Computed values

Calculations on AgTiLaN (space group Cmcm) with r2SCAN yield a heat of formation of -1.02 eV atom⁻¹.
With PBEsol, we obtain for HfZr2Pt4As4 (space group I-42m) a heat of formation of -0.80 eV atom⁻¹.
Calculations on Cd2SnO4 (space group C2/m) with r2SCAN yield a heat of formation of -1.48 eV atom⁻¹.
With WC, we obtain for Co₆TiGe₆ (space group P6/mmm) (remark: doubtful: it includes the strain energy of another functional's geometry) a heat of formation of -0.36 eV atom⁻¹.